Simulation summary

θ-Al2O3 (space group C2/m), Mg on Al's site next to Si on Al's site, charge +1, spin 1/2, on the Al site with 4 O at a mean 1.77 Å and the Al site with 6 O at a mean 1.93 Å, about C1 symmetry by r2SCAN on HSE06 geometries (remark: HSE06, which gave the structure, may spread the hole too far) -> sum of Al atomic spin populations -0.02 electrons, sum of Mg atomic spin populations 0.00 electrons, sum of O atomic spin populations 1.02 electrons, sum of Si atomic spin populations 0.00 electrons
wurtzite AlN (space group P63mc), Hf on Al's site next to interstitial H, charge -1, spin 1/2, about C1 symmetry by DD-PBE0 on HSE06 geometries -> sum of Al atomic spin populations 0.37 electrons, sum of H atomic spin populations 0.00 electrons, sum of Hf atomic spin populations 0.31 electrons, sum of N atomic spin populations 0.32 electrons